Simulation summary

With r2SCAN, we obtain for an extra Ir atom in amorphous Y2Si2O7 (charge +1, mean over cells) (remark: a learned potential made the glass) a Bader charge of Ir in the initial state of the migration of 0.45 e, a total magnetic moment in the initial state of migration of 0.0 μB, a nearest-neighbour distance of Ir in the initial state of migration of 2.03 Å and a glass strain energy at the initial minimum of the migration path of 1.16 eV.
With r2SCAN, we obtain for polar orthorhombic (Pca21) ZrO2 with Y on 12.5% of the cation sites and compensating vacancies on 3.12% of the O sites (clamped to the polar phase's (111) plane at 0% biaxial strain, in its own lowest orientation, one quasi-random Zr28Y4O62 cell) (remark: not checked against measurements) a short lattice constant of the pseudocubic cell of 5.118 Å, a length of the middle pseudocubic axis of 5.173 Å and a longest pseudocubic lattice constant of 5.294 Å.
With ωB97M-V//r2SCAN+rVV10, we obtain for the ligand transfer F* + SiHCl(CH3)2 → Cl* + SiHF(CH3)2, which hands Cl to a top Ga atom (originally bonded to 3 N and 3 F) on (0001) surface of GaN with an F : top-Ga ratio of 3 : 4 (simulation cell with a 1.40 nm² cross-section parallel to the surface) (remark: not checked against measurements; other bonds change too; the polar slab has an unscreened field) a reaction energy from the strongest-bound state located to the separated products of 1.45 eV.
Calculations on oxygen vacancy near the GeO<sub>2</sub>/Ge(001) interface (0.4 Å into the a-GeO<sub>2</sub> from interface 1) with TASK (remark: one site in one model; one charge is only metastable; the same calculation in HSE06 missed its lab check) yield an E<sub>t</sub> − E<sub>v</sub> (+2/+1), Ge of -0.45 eV, an E<sub>t</sub> − E<sub>v</sub> (+2/0), Ge of -0.55 eV, an E<sub>t</sub> − E<sub>v</sub> (+1/0), Ge of -0.66 eV, an E<sub>t</sub> − E<sub>v</sub> (0/-1), Ge of 1.13 eV and an E<sub>t</sub> − E<sub>v</sub> (0/-2), Ge of 0.85 eV.
Calculations on solid Re(C5HMe4)O3 (C5HMe4 has SMILES Cc1c(C)c(C)[cH-]c1C) (molecular crystal, space group P21/c) with rev-vdW-DF2 (remark: this method missed its lab check on differences between like compounds; this functional's sublimation energies depend on the pseudopotentials) yield an electronic sublimation energy (no vibrational corrections) of 126.1 kJ/mol, a Δ<sub>sub</sub>H at 298 K of 120.4 kJ/mol, a ΔE (crystal → unrelaxed gas-phase molecules) of 130.3 kJ/mol and a ΔE<sub>intra</sub> (crystal conformation → relaxed gas-phase conformation) of -4.2 kJ/mol.
Calculations on a free-standing (110) film of 6 cation layers cut from rutile (P42/mnm) TiO2 (2×1 cell, bare, doped with 1 N for O and 1 F for O per 38 Å² cell, dopants in the outermost cation layer) with r2SCAN on r2SCAN+rVV10 geometries (remark: the same calculation in r2SCAN+rVV10 missed its lab check) yield an energy of segregation from the center of the slab (negative if exothermic) of -0.398 eV per N.
Calculations on the recoil ejection of O from the surface of clean Cu(111) + 6.1 O/nm² (T = 0 K, cell area A = 0.66 nm², outward recoil ⊥ surface, outermost O bound to 3 substrate Cu atoms) with r2SCAN+rVV10 on r2SCAN geometries (remark: the same calculation in r2SCAN missed its lab check on differences between elements' cohesive energies) yield an unrelaxed removal energy of neutral O (all atoms fixed) of 4.59 eV.
With RPBE//rev-vdW-DF2, we obtain for the reaction Pt(MeCp)(CH3)3(g) + 18 N2O(g) → Pt(s) + 9 CO2(g) + 8 H2(g) + 18 N2(g) (remark: this method missed its lab check, putting depositions too far uphill) an electronic reaction energy ΔE<sub>r</sub> of -42.17 eV, a reaction free energy ΔG(T = 200 °C, p<sub>i</sub> = 1 bar for each gas) of -54.54 eV, a reaction free energy ΔG(T = 300 °C, p<sub>i</sub> = 1 bar for each gas) of -56.67 eV and a reaction free energy ΔG(T = 400 °C, p<sub>i</sub> = 1 bar for each gas) of -58.84 eV.
With HSE06, we obtain for N on O's site near the interface of amorphous Al2O3 on β-Ga2O3(-201) (β-Ga<sub>2</sub>O<sub>3</sub>, 3.3 Å from interface 1) (remark: one site in one model; shallow levels aren't counted; includes a wider rearrangement of the stack; a more oxidized form may be more stable; a charge that is stable in HSE06 wasn't tried in r2SCAN) a stable charge with the Fermi level at the VBM of β-Ga<sub>2</sub>O<sub>3</sub> of 5 e and a stable charge with the Fermi level at the CBM of β-Ga<sub>2</sub>O<sub>3</sub> of -1 e.
Calculations on N replacing O in a stack of amorphous HfO<sub>2</sub> and amorphous SiO<sub>2</sub> between TiN(001) electrodes, O excess 1.7 nm⁻² (7.2 Å from the electrode's outer plane at interface 1 (with the amorphous HfO2), in the amorphous HfO2, at a site bonded to 3 Hf, 8.6×10¹³ per cm²) with HSE06 (remark: one site in one model; includes a wider rearrangement of the stack; not checked against measurements) yield a defect formation energy, E<sub>F</sub> set by the metal electrode, μ from the total energies of the N<sub>2</sub> and O<sub>2</sub> molecules of 2.75 eV.
With LAK on r2SCAN geometries, we obtain for an O atom (bonded to 1 Ga and 3 Zn; 3.16 Å from the defect) at an O vacancy (charge +2; the missing O was bonded to 2 Ga and 1 Zn; nearest metals Ga at 2.0 Å, Zn at 2.5 Å, Zn at 3.1 Å, Ga at 3.2 Å and Zn at 3.4 Å) in amorphous In-Ga-Zn oxide (In:Ga:Zn = 1:3:6) (remark: such values missed their lab check; a learned potential made the glass; includes a lasting rearrangement of the glass) a C_Q(¹⁷O) of 3.40 MHz.
Calculations on a nearest-neighbor In<sub>Ga</sub>–O<sub>i</sub> pair in beta-Ga<sub>2</sub>O<sub>3</sub> (-1 charge state, spin-1/2, at the Ga site with 6 O neighbors at an average distance of 2.00 Å, near-C1 symmetry) with HSE06 (remark: this charge is never the stable one) yield a net spin magnetization summed over all Ga sites of -0.02 electrons, a net spin magnetization summed over all In sites of -0.01 electrons and a net spin magnetization summed over all O sites of 1.03 electrons.